Calculated properties

1. ZrOsAs (space group No. 189), (10-10) surface, top layer As, then Zr: r²SCAN electron work function 3.98 eV
2. CdZn2Te3 (space group No. 9), Te interstitial (Te_i): HSE06 E(+1/0) - E_VBM 0.33 eV, E_CBM - E(+1/0) 1.68 eV
3. KNaTeO3·3H2O (space group P31c), (10-10) surface, ending in 2 O over H, from the bulk band edges: r²SCAN CBM depth below vacuum 0.70 eV
4. chalcopyrite BeGeAs2, Ge interstitial (Ge_i), under the most favorable growth conditions for the defect: r²SCAN with HSE06 band edges formation energy with the Fermi level at midgap 4.29 eV